Simulation summary

With GFN1-xTB (tight binding), we obtain for InGa<sub>6</sub>AlN<sub>8</sub> (space group P-42m) ((001) in-plane biaxial strain of +1.2%) an E(ε) − E(0) of 1.620 meV per atom and a mean in-plane stress (negative in compression) of 1.607 GPa. Calculations on Cd3F2Br2Cl2 (space group Fmmm) (+2% uniaxial strain along [010]) with r²SCAN yield an E(ε) − E(0) of 1.374 meV per atom and a uniaxial tensile stress (negative in compression) of 0.749 GPa. Calculations on 4H-SiC (space group P63mc) (-1% uniaxial strain along [0001]) with GGA-PBEsol yield an E(ε) − E(0) of 1.805 meV per atom and a uniaxial tensile stress (negative in compression) of -5.449 GPa. Calculations on BaY<sub>2</sub>MnO<sub>5</sub> (space group Immm) (under uniaxial strain of +0.8% in the [100] direction) with PET-OMat-S (machine-learned potential) yield an E(ε) − E(0) of 0.504 meV per atom and a uniaxial tensile stress (negative in compression) of 1.323 GPa. Calculations on hcp Cu (space group P63/mmc) (+0.75% biaxial strain in the (10-10) plane) with MEAM (force field) yield an E(ε) − E(0) of 0.922 meV per atom and a mean in-plane stress (negative in compression) of 1.652 GPa. Calculations on Fe<sub>2</sub>CoPd (space group P4/mmm) ((001) in-plane biaxial strain of -2.4%) with GGA-PBE (remark: doubtful) yield an E(ε) − E(0) of 8.129 meV per atom. With MACE-MPA-0 (machine-learned potential), we obtain for MgNiO<sub>2</sub> (space group R-3m) ((0001) in-plane biaxial strain of +2.4%) an E(ε) − E(0) of 12.68 meV per atom and a mean in-plane stress (negative in compression) of 8.533 GPa. With CHGNet 0.3.0 (machine-learned potential), we obtain for CdZn<sub>3</sub>S<sub>2</sub>Te<sub>2</sub> (space group P-4m2) (+1.6% biaxial strain in (001), no Poisson relaxation) (remark: doubtful: it relaxed to a cell whose proportions differ from the given one's by over 8%) an E(ε) − E(0) of 3.241 meV per atom and a mean in-plane stress (negative in compression) of 1.115 GPa. With PET-MAD-S 1.6 (machine-learned potential), we obtain for B2 RuSi (under uniaxial strain of -3% in the [001] direction) an E(ε) − E(0) of 14.25 meV per atom and a uniaxial tensile stress (negative in compression) of -12.51 GPa. With GGA-PBEsol, we obtain for a free-standing 2D crystal of PtSSe (+1.2% in-plane biaxial strain) an E(ε) − E(0) of 3.336 meV per atom and an average in-plane stress σ<sub>2D</sub> (+ tensile, − compressive) of 1.206 N/m. Calculations on a free-standing 2D crystal of WSeTe (+0.5% in-plane biaxial strain) with Stillinger-Weber (force field) yield an E(ε) − E(0) of 0.657 meV per atom and an average in-plane stress σ<sub>2D</sub> (+ tensile, − compressive) of 0.619 N/m. Calculations on rhombohedral BaTiO3 (space group R3m) (+1.6% uniaxial strain along [0001], other dimensions held) with GGA-PBEsol yield an E(ε) − E(0) of 2.145 meV per atom and a uniaxial tensile stress (negative in compression) of 3.611 GPa.